Calculated properties

| crystal | functional | remark | result |
|---|---|---|---|
| I4/mcm CuAl2(110) on P63/mmc BaAgSb(0001) | r2SCAN+rVV10 with HSE06 band edges | this method failed a lab check: a barrier's change between two metals on one substrate | E_c − E_F at the interface 0.611 eV; E_F − E_v at the interface -0.256 eV |
| Os(0001)–MgWO4(010) interface | r2SCAN+rVV10 with HSE06 band edges | - | E_c − E_F at the interface 0.753 eV |
| HfSi on GaAs(110) | r2SCAN with HSE06 band edges | this method failed a lab check: a barrier's change between two contacts on one III–V crystal; this method failed a lab check: a barrier's change between two nitrides or other such compounds on Si or Ge | E_c − E_F at the interface 0.359 eV; E_F − E_v at the interface 0.866 eV |
| P-6m2 NbN(10-11) on R-3m LaCuO2(01-12) | r2SCAN+rVV10 with HSE06 band edges | this method failed a lab check: a barrier's change between two metals on one substrate | E_c − E_F at the interface 0.513 eV; E_F − E_v at the interface 3.30 eV |